## rhombohedral Cd4Nb3SbO14 (space group R-3m)
r²SCAN results
magnetic moment: 0.00 μB/atom

## monoclinic NiPtO3 (space group P2_1/c)
r²SCAN+U results
magnetic moment: 0.00 μB/atom